LAK on r2SCAN geometries run on amorphous In-Ga-Zn oxide (In:Ga:Zn = 1:4:1), O atom (bonded to 1 In, 2 Ga and 1 Zn; to 2 Ga and 1 Zn without the defect; 2.54 Å from the defect) at an O vacancy (charge 0; the missing O was bonded to 1 In and 2 Ga; nearest metals Ga at 1.3 Å, In at 1.9 Å, Ga at 2.0 Å, Zn at 3.3 Å and Ga at 3.4 Å) (remark: such values missed their lab check; a learned potential made the glass) finished: ¹⁷O NMR quadrupolar coupling parameter C_Q = -3.38 MHz
HSE06 on r2SCAN+rVV10 geometries run on polar orthorhombic (Pca21) ZrO2 with Y on 12.5% of the cation sites and compensating vacancies on 3.12% of the O sites, clamped to the polar phase's (001) plane at -2% biaxial strain, in its own lowest orientation, one quasi-random Zr28Y4O62 cell (remark: not checked against measurements; a more distorted form of the stress-free polar phase is lower) finished: HOMO energy relative to the polar Pca2_1 film, anion-aligned = -0.10 eV, conduction band minimum relative to that of the polar Pca21 film (aligned at the anions) = -0.15 eV
r²SCAN run on Al₂Cu (space group I4/mcm, No. 140), unsupported 3.11-nm-thick nanosheet with (110) faces, made, 29 atomic layers, both faces Al-terminated and cut 1.35 Å above the next Al layer, with 4.9 O atoms/nm² adsorbed in an ordered layer on the top face, 300 K, current along [001], by projection on atomic spheres finished: layer-resolved ballistic conductance fraction (layer 6 from the top, Al plane) = 1.6 %, layer-resolved ballistic conductance fraction (layer 7 from the top, Cu plane) = 7.6 %, layer-resolved ballistic conductance fraction (layer 8 from the top, Al plane) = 1.5 %, layer-resolved ballistic conductance fraction (layer 9 from the top, Al plane) = 3.1 %, layer-resolved ballistic conductance fraction (layer 10 from the top, Al plane) = 1.5 %, layer-resolved ballistic conductance fraction (layer 11 from the top, Cu plane) = 7.7 %
DD-r2SCAN + one-dimensional multiphonon theory with HSE06 coupling run on bixbyite Y₂O₃, Oᵢ defect, net spin 1 μB at charge -1 and 0 μB at charge -2 (remark: one charge is never the lowest (negative U); the host also self-traps holes; from an extrapolated curve; depends on where the coupling is taken; such values missed their lab check badly, and real capture can be far faster) finished: direct non-radiative multiphonon capture cross-section for holes at 300 K, defect initially in charge state -2 = 2.9e-15 cm²
HSE06 on r2SCAN geometries run on amorphous GaZnO_x (Ga/Zn = 2/1), Ga atom (bonded to 4 O; 2.99 Å from the defect) at an O vacancy holding one H (charge +1; as H on metal; the missing O was bonded to 2 Ga and 1 Zn; nearest metals Zn at 1.7 Å, Ga at 1.8 Å, Ga at 3.1 Å, Ga at 3.3 Å and Ga at 3.3 Å) (remark: such values missed their lab check; a learned potential made the glass) finished: NQCC C_Q for Ga-71 = -17.7 MHz
HSE06-D3(BJ)//r2SCAN+rVV10 run on germanium (100)-(2×1) with a single bromine on each dimer atom, etch step F(g) → F (on its neighbour Ge), with none of the surface's bonds parted (the first reaction of F• near the Ge-Ge back bond of (*Ge)2GeBr2; once the site has reacted with 1 Br2), 1.28 nm² cell (remark: not checked against measurements; includes the strain of a crowded layer; its electronic state is in doubt; one ligand starts as a bridge to another atom) finished: reaction energy ΔEr from the isolated reactants to the product = -2.28 eV
PBE0-D3(BJ)/SMD//B3LYP-D4 run on aqueous cleavage of the Si-H bond of SiH(NH2)2-H (a cluster model of hydrogen-rich nitride or polysilazane) by water, 3 further explicit waters, in pure water, associative path (remark: this method missed its lab check) finished: Gibbs energy of the fourth transition state relative to the separated reactants (Si-O forms and 2 H transfers, 25 °C) = 36.4 kJ/mol, Gibbs free energy of the fourth intermediate (adduct) relative to the separated reactants at 25 °C = -30.5 kJ mol⁻¹, ΔG(TS5, Si-H breaking) at 25 °C relative to separated reactants = 27.0 kJ mol⁻¹, Gibbs energy of the fifth intermediate relative to the separated reactants (with the bond broken and a new group on the center, 25 °C) = -5.4 kJ/mol, ΔG_rel(TS6) vs. separated reactants, H transfer, 25 °C = -2.7 kJ mol⁻¹, Gibbs free energy of the product complex relative to the separated reactants at 25 °C = -94.1 kJ mol⁻¹
r²SCAN run on interfacial In in the Ru(0001)/Ti-TiN(111) coincidence interface (Ti-terminated TiN), one solute atom per 1.01 nm², matched at 16:13 surface cells, rotated by 13.9°, TiN strained by 0.3% and 0.3% (remark: not checked against measurements; an idealized interface, with no sites tried inside the TiN; the conductor would break within itself first) finished: ΔE_seg (free surface) for a solute moving from a bulk Ru substitutional site onto the Ru fracture surface, negative if bound = -2.46 eV
HSE06 run on Al₇ScN₈ (space group Cm, No. 8), Pb_Sc defect, an ordered alloy (remark: spin-orbit coupling matters here, and is left out; a charge may not be stable; the host's gap may be too narrow; this method missed its lab check) finished: trap level Et − Ev (+1/0) = 3.77 eV, trap depth Ec − Et (+1/0) = 1.58 eV, trap level Et − Ev (0/-1) = 3.80 eV, trap depth Ec − Et (0/-1) = 1.55 eV
RPBE on r2SCAN geometries run on substitutional Pd on the Ni site in amorphous Ni₅₀Ta₅₀, mean over sites (remark: the same calculation in r2SCAN missed its lab check; a learned potential made the glass; only 2 sites gave a value; sites were chosen for an easy hop of the host's atom) finished: activation energy of the vacancy hop relative to that of Ni itself (difference in barriers minus vacancy binding) = -0.18 eV
optB86b-vdW run on bilayer of GaSe-type GaInSe2 (Se-In-Ga-Se from the bottom) on SnSe2 in AbC CbbC stacking, sites lettered from the bottom, anions in capitals, strained to a common lattice (remark: not checked against measurements; sensitive to the choice of valence shells) finished: energy relative to AbC AccA stacking = 85.46 meV per unit cell, van der Waals gap (distance between facing atomic planes) = 3.743 Å
LAK on r2SCAN geometries run on niobium-doped P6₃mc ZnO with 1.39% substitution on the zinc sublattice (5.9×10²⁰ dopant atoms/cm³), periodic array of neutral dopants, at the undoped r2SCAN lattice, site symmetry m, no spin-orbit coupling (remark: not checked against measurements; another form is close in energy, and other methods may prefer it) finished: average position of the lowest majority-spin Nb d state in the conduction band above E_VBM = 1.81 eV, bottom of the lowest-lying majority-spin niobium d band in the conduction band above the valence-band edge = 1.80 eV, upper band edge of the lowest majority-channel Nb d state in the conduction band relative to the VBM = 1.81 eV, electron filling of the lowest-lying majority-spin niobium d level within the conduction band = 100 %, share on Nb of the lowest majority-spin Nb d level in the conduction band = 75 %
ωB97M-V//r2SCAN+rVV10 run on HNMe2 adsorbed on GaN(10-10), with one NH2 on each top Ga and one H on each top N, coverage 1.01 per nm², intact (remark: not checked against measurements) finished: binding energy to the surface (negative if bound) = -0.56 eV
RPBE-D3//r2SCAN+rVV10 run on MoO₂Cl₂ on GaAs(100)-(2×2) capped by As-S mixed dimers, coverage 0.78 per nm², intact (remark: not checked against measurements) finished: binding energy to the surface (negative if bound) = -0.68 eV
RPBE//r2SCAN+rVV10 run on fluorinated bixbyite In2O3(111), with 3.4 F per nm², ligand transfer F* + Al(C2H5)3 → C2H5* + AlF(C2H5)2, which hands C2H5 to a top In atom (originally bonded to 3 O and 3 F), 1.78 nm² cell (remark: r2SCAN+rVV10 missed its lab check on barriers; a higher saddle may lie on the way; a lower path may exist; the barrier may be largely the molecule's release from another site; the reagent may bind far more strongly at the surface's O) finished: forward activation barrier starting from the adsorbed reactant = 1.12 eV, overall energy barrier, desorption included (largest energy rise from any state to any later state) = 1.12 eV
rev-vdW-DF2 run on reaction Co(iPr-amd)* → Co(CH3CH(CH3)NC(CH2)NCH(CH3)CH3)* + H* on Co/Si-terminated CoSi2(110), iPr-amd: N,N'-diisopropylacetamidinate (remark: this method puts whole depositions too far uphill) finished: energy of reaction with all species adsorbed separately = 0.47 eV
r2SCAN+rVV10 run on α-cristobalite SiO₂(101) slab bearing 4.9 single silanols (≡Si-OH) per square nanometer of surface, band of the Si-O stretch of O bonded to Hf and Si (mixed with the Hf-O stretch of O bonded to Hf and Si; one mode per cell) at the reacting site after the step O-HfCl3* + H2O2 → O-HfCl2(OOH)* + HCl (earlier: HfCl4 binds at O-H and loses Cl as HCl), 1.6 nm² cell (remark: such values missed their lab check in r2SCAN+rVV10; the product may have lower forms) finished: harmonic wavenumber = 1021 cm-1, harmonic wavenumber ν̃ of the deuterated analogue (D instead of H) = 1022 cm-1
r2SCAN with semicore states run on amorphous InZnO_x (In/Zn = 2/1), O atom (bonded to 4 In at 2.04 to 2.31 Å), defect-free, quenched sample 5 (remark: such values missed their lab check; a learned potential made the glass) finished: ¹⁷O NMR quadrupolar coupling parameter C_Q = -2.06 MHz
HSE06 on r2SCAN geometries run on amorphous GaZnO_x (Ga/Zn = 5/1), Ga atom (bonded to 5 O; 2.56 Å from the defect) at interstitial H (charge +1; as a hydroxyl; nearest metals Ga at 2.4 Å, Zn at 2.5 Å, Zn at 2.5 Å, Ga at 2.6 Å and Ga at 2.8 Å) (remark: such values missed their lab check; a learned potential made the glass) finished: NQCC C_Q for Ga-71 = -7.8 MHz
r²SCAN run on hexagonal InN, Agᵢ defect finished: closest silver–nitrogen distance, charge state +1 = 2.29 Å
transition-state theory on RPBE-D3(0) on r2SCAN+rVV10 geometries run on individual Ar atom on a defect-free, free-standing trigonal prismatic (1H) WSe₂ monolayer (remark: not checked against measurements; bonds of the sheet break open; new bonds form within the sheet; assumes that the spin changes freely; rough, by a factor of ten or more; no tunnelling) finished: log10 of the permeation rate per pore in s⁻¹ from the gas at 1 bar and 25 °C = -170.3, log10 of the permeation rate per pore in s⁻¹ from the gas at 1 bar and 400 °C = -72.2
r²SCAN run on interstitial O near the SiO₂/Si₀.₅Ge₀.₅(001) interface, with the Si₀.₅Ge₀.₅ strained to Si, 2.4 Å into the amorphous SiO2 from interface 1, bonded to 2 Si at charge 0, bonded to 2 Si at charge -2, Fermi level at the VBM of Si0.5Ge0.5, against O2 molecules (remark: one site in one model; the defect moves or rebonds away from this site; not checked against measurements) finished: formation energy of the 0 charge state = 1.22 eV
PBEsol on r2SCAN+rVV10 geometries run on MFM capacitor at 0 V (ferroelectric: Pca21 Hf₀.₅Zr₀.₅O₂ (001), both electrodes: Si-terminated CoSi₂ (001)), 8 cation planes thick, ordered alloy, fluorite-type CoSi2 strained to fit the film, abrupt single-domain model, polarization counted from cubic fluorite, with 1/2 O added for each outermost cation at its top interface, polarized toward the top interface (remark: the same calculation in HSE06 missed its lab check; the electrode is strained by up to 5.1%) finished: n-type Schottky barrier with polarisation pointing away from the interface = 1.22 eV, φBn at the interface where P points from the film into the electrode = 0.88 eV, hole barrier Φh at the interface with negative bound polarization charge = 2.80 eV, hole barrier height for polarization directed toward the interface = 3.14 eV
r²SCAN run on Cl/Al(111) at a coverage of 3.6 atoms/nm², recoil ejection of AlCl from the surface, kick along the outward normal to the group fragment of 1 Al and 1 Cl as a whole, which has 2 Al-Al and 2 Al-Cl bonds to the surface and whose Al lies 1.65 Å below the highest atom, 0.83 nm² cell at 0 K (remark: this method missed its lab check on differences between elements' cohesive energies) finished: frozen-atom removal energy (to take neutral fragment of 1 Al and 1 Cl far away with every atom frozen) = 2.96 eV